| Compound | Space group | System | Method | Result |
|---|---|---|---|---|
| SrCO3 | Ama2 | B substituting for C, 1 in 6 | RS-DDH | computed widest DOS gap near the Fermi level E<sub>F</sub> 4.474 eV; computed HOMO-LUMO gap 4.070 eV; net spin magnetic moment per cell 1 μ_B; largest local spin magnetic moment μ<sub>spin</sub> 0.389 μ_B |
| InAl<sub>7</sub>P<sub>2</sub>As<sub>6</sub> | Pm, #6 | - | HSE06 | computed widest DOS gap near the Fermi level E<sub>F</sub> 2.069 eV; computed HOMO-LUMO gap 2.069 eV |